Calculated properties

When Cr(110) on TaN(10−11) (ε-TaN structure) is calculated with r2SCAN+rVV10, the work of interfacial separation per unit area is 3.77 J/m^2, the metal–substrate work of adhesion W_a (not exceeding 2σ_metal) is 3.77 J/m^2, the contact angle is 78.3 ° and the interfacial distance is 1.53 Å.

We ran r2SCAN+rVV10 on Zr3GeO8(101) deposited on BeO(11-20) and found that its interface separation energy is 1.34 J/m^2, its minimum distance across the interface d_min is 1.59 Å and its dipole-induced potential shift at the interface is -1.08 eV.

When Zr(0001) deposited on SnS2(0001) is calculated with r2SCAN+rVV10 (remark: this method failed a lab check: work of separation), the interface separation energy is 3.44 J/m^2.

We ran r2SCAN+rVV10 on the corundum-structured Al2O3(01−12)–Pd(111) interface (remark: this method failed a lab check: a work of adhesion's change between two substrates) and found that its work of interfacial separation per unit area is 1.38 J/m^2, its metal–substrate work of adhesion W_a (not exceeding 2σ_metal) is 1.38 J/m^2 and its contact angle is 106 °. Experiment gives Pd on Al2O3 a work of adhesion of 0.477 J/m² (polycrystal, liquid metal).